Within r²SCAN+rVV10, the ligand transfer F* + In(CH3)3 → CH3* + InF(CH3)2, which hands CH3 to a top Zr atom (originally bonded to 5 F and 3 O) on fluorinated m-ZrO$_{2}$($\bar{1}$11) with 18.0 F/nm² (1.33 nm² cell) (remark: this method missed its lab check on barriers; a lower path may exist; a more strongly bound state lies off this path; the starting site has a lower form; the surface is metastable, as it has a lower form) is found to have an overall energy barrier, desorption included (largest energy rise from any state to any later state) of 1.62 eV.
The reaction Ga-O + HBr → Ga-Br + H-O of one molecule with one Ga-O bond in amorphous Ga2O3 (mean over 3 typical bonds) was studied in r²SCAN+rVV10 (remark: this method missed its lab check on reaction energies; a learned potential made the glass; the search is unsure in glasses with a metal; many such bonds gave no path; at some sites the attacked bond doesn't fully break; at some sites it includes a lasting rearrangement of the glass), where its reaction energy ΔE referenced to the isolated molecule and the bare glass, negative if favorable equals 1.40 eV.
Within r2SCAN, a Ga atom (bonded to 4 O; to 5 O without the defect; 2.42 Å from the defect) at interstitial H (charge -1; as a hydroxyl; nearest metals Ga at 2.4 Å, In at 2.5 Å, In at 2.7 Å, In at 2.7 Å and In at 2.8 Å) in amorphous InGaO_x (In/Ga = 2/1) (remark: not checked against measurements; a learned potential made the glass; metals trap two of the electrons, and in HSE06 such forms are almost never as stable as charge +1; without the cell's charged background, about 0.2 eV higher per unit of positive charge; with the core hole its sign may differ) is found to have a Ga 1s binding energy shift in the initial-state approximation, relative to the Ga mean in the pristine film of 0.25 eV and an initial-state contribution to the Ga 1s binding energy shift, referenced to the same atom with no defect present of 0.15 eV.
the elementary step SiH$_{3}$CH$_{3}$(ads) → SiH$_{2}$CH$_{3}$(ads) + H(ads) on CsCl-structured RuSi(110) terminated by both Ru and Si, at PF$_{3}$ precoverage of 3.1 nm⁻² (0.97 nm² cell) was studied in r²SCAN+rVV10//rev-vdW-DF2 (remark: not checked against measurements; it may split as it lands), where its energy of reaction with all species adsorbed separately equals -0.20 eV.
A freestanding 1.73-nm-thick (010)-oriented thin film of zirconium disilicide (ZrSi$_{2}$) (Cmcm) (11 atomic layers, both faces Si-terminated and cut 2.14 Å above the next Zr layer, 300 K, current along [001], by projection on atomic spheres) was studied in r2SCAN, where its relative contribution of atomic layer 1 from the top (silicon) to the ballistic conductance equals 18.6 %, its relative contribution of atomic layer 2 from the top (zirconium) to the ballistic conductance equals 16.5 %, its relative contribution of atomic layer 3 from the top (silicon) to the ballistic conductance equals 2.6 %, its relative contribution of atomic layer 4 from the top (silicon) to the ballistic conductance equals 2.0 %, its relative contribution of atomic layer 5 from the top (zirconium) to the ballistic conductance equals 8.8 % and its relative contribution of atomic layer 6 from the top (silicon) to the ballistic conductance equals 3.1 %.
interstitial oxygen near the interface between amorphous La$_{2}$O$_{3}$ and the underlying amorphous SiO$_{2}$ (3.3 Å into the amorphous La2O3 from interface 1, bonded to 3 La + 1 O at charge 0, bonded to 4 La at charge -2, Fermi level at the VBM of amorphous La2O3, against O2 molecules) was studied in r2SCAN (remark: one site in one model; not checked against measurements), where its E$_{f}$ (q = 0) equals -0.55 eV.
Ir at the Si position in β-silicon nitride (P6$_{3}$/m) (charge +1, no free-carrier scattering, 1e20 defects/cm³, averaged over directions) was studied in PBEsol (partly with r²SCAN force constants) + T-matrix and Boltzmann transport (remark: the same calculation in r2SCAN missed its lab check on dopants that give free carriers; the defect's scattering is probably a little low; this method makes the pure crystal's conductivity far too high), where its lattice thermal conductivity at room temperature with a boundary scattering length of 20 nm equals 15.2 W/m·K, its lattice thermal conductivity at room temperature with a boundary scattering length of 100 nm equals 24.9 W/m·K and its lattice thermal conductivity at room temperature with a boundary scattering length of 1000 nm equals 33.0 W/m·K.
Within HSE06, Sc at the Hf position paired with Si at the Hf position in monoclinic hafnium oxide (P2$_{1}$/c) (charge -2, spin 1/2, about C1 symmetry, nucleus: Sc with 7 O at 2.05 to 2.31 Å, part of the defect, 2.88 Å from the atom with the most spin) (remark: transition-metal guests' couplings missed their lab check) is found to have a weakest principal component of the scandium-45 hyperfine interaction of 5.34 MHz, an eigenvalue of the hyperfine matrix A(⁴⁵Sc) with the middle absolute value of 5.66 MHz, a largest-magnitude principal value of the ⁴⁵Sc hyperfine tensor of 7.69 MHz and a core-polarisation contribution to A$_{iso}$(⁴⁵Sc) of -0.04 MHz.
the reaction Al(CH3CH(CH2)CH3)(iPr-amd)* → Al(iPr-amd)* + CH3CH(CH2)CH3* on Al-terminated Ni2Al3(10-11) (iPr-amd: N,N'-diisopropylacetamidinate) was studied in harmonic transition-state theory on RPBE//rev-vdW-DF2 (remark: a much lower path may exist), where its log10 k$_{f}$(200 °C) in s⁻¹ equals 8.6, its log10 k$_{f}$(300 °C) in s⁻¹ equals 9.8, its log10 k$_{f}$(400 °C) in s⁻¹ equals 10.6 and its log10 of the reverse rate constant in s⁻¹ at 300 °C, per site at unit coverages equals 10.4.
the surface reaction CH$_{4}$_ads → CH$_{3}$_ads + H_ads on single-crystal Rh(100) was studied in optB88-vdW//rev-vdW-DF2 (remark: not checked against measurements), where its energy of reaction with all species adsorbed separately equals 0.00 eV.
Cr at the B position in c-boron nitride (charge 0, spin 3/2, about C2v symmetry, nucleus: B with 4 N at 1.53 to 1.58 Å, 2.66 Å from the atom with the most spin, mean of 4 alike) was studied in HSE06 (remark: in a test radical the isotropic part was over 25% off the all-electron value), where its ¹¹B isotropic HFCC equals 6.26 MHz and its axial part b of the boron-11 hyperfine tensor (where A∥ = a + 2b) equals 1.30 MHz.
breakdown of CHC(O)CC(CH)O already adsorbed on iridium (100) into CHC(O)CCO* and CH* was studied in harmonic transition-state theory on optB88-vdW//rev-vdW-DF2 (remark: the same calculation in rev-vdW-DF2 missed its lab check on barriers), where its log10 k$_{f}$(200 °C) in s⁻¹ equals 5.2, its log10 k$_{f}$(300 °C) in s⁻¹ equals 6.7, its log10 k$_{f}$(400 °C) in s⁻¹ equals 7.7 and its log10 of the reverse rate constant in s⁻¹ at 300 °C, per site at unit coverages equals 4.8.
Within PBE0-D3(BJ)//ωB97X-D3(BJ), the ligand-exchange pathway from NbH$_{2}$F$_{3}$ + AlH$_{3}$ to NbH$_{3}$F$_{2}$ + AlH$_{2}$F in the gas phase (remark: not checked against measurements) is found to have a ΔH$_{rxn}$ at 298 K of -60.8 kJ/mol.
an excess V atom in non-crystalline Ru$_{37}$Ta$_{37}$N$_{26}$ (relaxed from the largest voids, mean over sites) was studied in r2SCAN (remark: this method missed its lab check; a learned potential made the glass; single hops understate the barrier to diffusion), where its E$_{m}$ of the easiest single hop equals 1.59 eV and its solution energy at the easiest hop's saddle against bulk V equals 1.39 eV.
Within HSE06, a near-interface Ge vacancy in HfO$_{2}$/Ge(001) (7.5 Å into the Ge from interface 1, the upper (001) face of Ge against HfO2, at a site bonded to 4 Ge) (remark: one site in one model) is found to have a net spin polarization N↑ − N↓ in charge state +1 of 1 μ_B, a minimum Ge–Ge distance across the vacancy (q = +1) of 3.30 Å and a Hirshfeld spin moment of the Ge atom carrying the most spin, charge state +1 of 0.36 μ_B.
gaseous ZnCl(dmae) (name: chloro(2-dimethylaminoethoxo)zinc) was studied in binary-encounter-Bethe (BEB) theory on G0W0 levels//ωB97X-D3(BJ) (remark: not checked against measurements), where its electron energy at the ionization cross section maximum equals 84 eV.
Within ωB97X-D3(BJ), the gas-phase ligand exchange Ir(hfac)(CO)2 + Zn(C2H5)2 → Ir(C2H5)(CO)2 + Zn(C2H5)(hfac) (hfac: hexafluoroacetylacetonate) is found to have a R_Ir–O (reacting bond in reactant 1) of 2.05 Å, a Mayer bond index for the Ir-O bond that reacts in the first reactant of 0.88, a Hirshfeld charge of Ir in the first reactant of 0.10 e, a r(Zn-C) for the reacting bond of reactant 2 of 1.96 Å, a Zn-C Mayer BO (reacting bond, reactant 2) of 0.97 and a Hirshfeld partial charge on the Zn atom of the second reactant of 0.48 e.
Within r2SCAN, Sr at the Sc position in ordered Sc$_{0.125}$Al$_{0.875}$N (Cm) (an ordered alloy) (remark: the spin is unsure; this charge state isn't settled) is found to have a Sr site-projected magnetic moment inside the PAW augmentation sphere, defect charge +1 of 0.18 μ_B.
C on O's site next to a vacancy of O in α-quartz SiO2 (P3221) (net spin 2 μB at charge 0 and 1 μB at charge -1) was studied in HSE06 (remark: the spin is unsure; such values missed their lab check), where its lattice relaxation energy in charge state 0, starting from the relaxed structure of charge state -1 equals 1.17 eV, its HR factor, q = 0, starting at the q = -1 geometry equals 18, its effective phonon energy at charge 0, 0/-1 configuration coordinate equals 54 meV, its lattice relaxation energy in charge state -1, starting from the relaxed structure of charge state 0 equals 1.19 eV, its HR factor, q = -1, starting at the q = 0 geometry equals 18 and its effective phonon energy at charge -1, 0/-1 configuration coordinate equals 58 meV.
a MoS$_{2}$ stack of 6 layers with layer stacking AbA BcB CaC AbA BcB AbA, sites lettered from the bottom (sites lettered from the bottom, anions in capitals) was studied in HSE06-D3(BJ) on r²SCAN+rVV10 geometries (remark: not checked against measurements), where its dipole potential step (upper vacuum relative to lower vacuum) equals -154.9 mV and its vertical electric polarisation P_2D (upwards taken as positive) equals -1.372 pC/m.
The band of the Si-O stretch of O bonded to Ga and Si (mixed with the Ga-O stretch of O bonded to Ga and Si; one mode per cell) at the reacting site before the step O-H* + O-SiH2(NHtBu)* → (O)2SiH2* + tBuNH2 (earlier: SiH2(NHtBu)2 binds at O-H and loses NHtBu as tBuNH2) on amorphous InGaZnO4 with 6.9 OH per nm² (1.2 nm² cell) was studied in r²SCAN+rVV10 (remark: such values missed their lab check in r2SCAN+rVV10; one small patch, and a learned potential made the glass), where its harmonic normal-mode frequency equals 984 cm-1 and its harmonic frequency with H replaced by D equals 981 cm-1.
Within r2SCAN, an O atom (bonded to 1 In and 2 Ga; to 2 In and 1 Ga without the defect; 1.63 Å from the defect) at an O vacancy with one H 3.4 Å away (charge +1; as H on metal; the missing O was bonded to 1 In and 3 Ga; the metals nearest to the vacant site are Ga at 1.8 Å, Ga at 2.0 Å, Ga at 2.2 Å, In at 2.7 Å and Ga at 3.3 Å) in amorphous InGaO_x (In/Ga = 1/2) (remark: not checked against measurements; a learned potential made the glass; without the cell's charged background, about 0.2 eV higher per unit of positive charge; with the core hole its sign may differ) is found to have an O 1s binding energy shift in the initial-state approximation, relative to the O mean in the pristine film of -0.09 eV and an initial-state contribution to the O 1s binding energy shift, referenced to the same atom with no defect present of 0.36 eV.
Within harmonic transition-state theory on rev-vdW-DF2, the reaction MoO2F2* → MoO2F* + F* on Mo(110) precovered with 7.1 CH3 per nm² (1.12 nm² cell) (remark: this method missed its lab check on clean surfaces' barriers; the barrier may be too high, as the path starts above the reactants' lowest state; the saddle has no imaginary mode on a rigid slab; may be too fast, as any rise to the separated fragments isn't counted) is found to have a log10 k$_{f}$(200 °C) in s⁻¹ of 2.5, a log10 k$_{f}$(300 °C) in s⁻¹ of 4.3, a log10 k$_{f}$(400 °C) in s⁻¹ of 5.6 and a common logarithm of the reaction probability per surface collision from the gas phase at 300 °C, layer blocking not included of 0.0.
Within ωB97X-D3(BJ), the ligand-exchange pathway from ZrCl$_{4}$ + BBr$_{3}$ to ZrBrCl$_{3}$ + BBr$_{2}$Cl in the gas phase is found to have an entropy of the singlet transition state for step 2 of 2 relative to the separated reactants at 298 K and 1 bar of -174.5 J/(mol K) and a vibrational zero-point term in H(TS) − H(separated reactants) for elementary step 2 of 2 along the singlet route of 2.1 kJ/mol.
Within r²SCAN with semicore states, an O atom (bonded to 2 In and 1 Ga at 1.85 to 2.17 Å) in amorphous In-Ga-Zn oxide (In:Ga:Zn = 5:1:6) (defect-free, quenched sample 6) (remark: such values missed their lab check; a learned potential made the glass) is found to have a nuclear quadrupole coupling constant C_Q of ¹⁷O of 3.29 MHz.
Within RPBE on r²SCAN geometries, a neutral Ni vacancy defect in dinickel silicide (Ni$_{2}$Si) (Pnma) (remark: not checked against measurements) is found to have a formation energy relative to bulk Ni of 1.13 eV.
Within r²SCAN on r²SCAN+rVV10 geometries, one H2 molecule in amorphous Zr2Al2O7 (at one cell's bottleneck, centred 1.3 Å from the nearest atom of the undisturbed glass, closest contact H to O 1.61 Å) (remark: not checked against measurements; a learned potential made the glass; bonds of the glass change; for the intact gas, which may also react with the glass; the gas reacts beyond the saddle) is found to have an activation energy of permeability (peak of the lowest-barrier path across the glass, gas-phase reference) of 2.40 eV and an activation energy for diffusion, from the most stable site to the top of the easiest path through the glass of 1.70 eV.
A surface F atom (bonded to Al; 0.1 Å below the adsorbate-free surface's top heavy atom; one of 4 alike) beside intact adsorbed H2S on AlN(0001) slab with three F adatoms per four first-layer Al atoms (coverage 1.00 per nm²) was studied in r²SCAN on r²SCAN+rVV10 geometries (remark: the slab has an unscreened polarization field; a bond of the surface opens), where its Q$_{Bader}$ of F (ground state) equals -0.86 e, its q$_{Bader}$(F) with the core hole (hole charge included) equals -0.01 e and its highest minus lowest initial-state F 1s core-level shift (CLS) among like atoms equals 0.32 eV.
Within r2SCAN, the Σ3 (112)[1$\bar{1}$0] symmetric tilt CSL boundary in CsCl-type IrAl with Ir substituted by Ni (one solute atom per 0.88 nm²) (remark: not checked against measurements) is found to have a ΔW$_{sep}$ per solute atom (Rice-Wang), solute at the most stable site of either fracture surface, negative for embrittlement of -0.22 eV, a change in work of separation per unit area (solute at its most stable site on either fracture surface) of -0.04 J/m² and a surface segregation energy from a substitutional site in bulk IrAl, solute at its most stable site on either fracture surface (negative if bound) of -0.54 eV.
the gas-phase dissociative ionization e⁻ + SbH2(OSiMe3) → SbH(OSiMe3) + H⁺ + 2 e⁻ was studied in B2GP-PLYP-D3(BJ)//ωB97X-D3(BJ) (remark: not checked against measurements), where its E$_{th}$ (thermochemical, 0 K) equals 16.20 eV.
Within B3LYP-D4/C-PCM with no outer waters, the aqueous [Ni(NH$_{2}$OH)(OH)(H$_{2}$O)$_{4}$]⁺ ion (octahedral, triplet, ligand bound by 1 amine N, protonated at O on N; ligand, in any protonation state: hydroxylamine) is found to have a r(Ni–N_amine) of 2.102 Å, a bond distance between nickel and the hydroxyl oxygen of 2.012 Å and a length of the Ni–O(aqua) bond of 2.129 Å.
Within r2SCAN, an O atom (of a hydroxyl; neighbours Zn at 1.99 Å (which has 4 O), Ga at 2.05 Å (6 O), Zn at 2.08 Å (5 O); H at 0.969 Å; 0.97 Å from the defect) at interstitial H (charge +1; as a hydroxyl; nearest metals Zn at 2.3 Å, Ga at 2.5 Å, Zn at 2.5 Å, In at 2.7 Å and Ga at 2.9 Å) in amorphous In-Ga-Zn oxide (In:Ga:Zn = 2:1:2) (remark: not checked against measurements; a learned potential made the glass; without the cell's charged background, about 0.2 eV higher per unit of positive charge; with the core hole its sign may differ) is found to have an O 1s binding energy shift in the initial-state approximation, relative to the O mean in the pristine film of 0.46 eV and an initial-state contribution to the O 1s binding energy shift, referenced to the same atom with no defect present of 0.81 eV.